{"formula": "Zn3In2Se6", "sg": "R3", "xc": "r²SCAN+rVV10", "ΔEf [eV per atom]": -0.75}
{"formula": "C6H6N2O2", "sg": "No. 14", "xc": "r²SCAN+rVV10", "ΔEf [eV per atom]": -0.34}
{"formula": "BiCu3Se3", "sg": "No. 148", "xc": "r²SCAN", "bulk modulus K [GPa]": 42}
{"formula": "Pd4CuGaAs", "sg": "No. 123", "xc": "r²SCAN", "G [GPa]": 40.4, "Young's modulus [GPa]": 112, "Poisson's ratio (μ)": 0.38, "D_calc [g/cc]": 10, "inverse volume compressibility [GPa]": 159, "universal anisotropy index A^U": 1.4}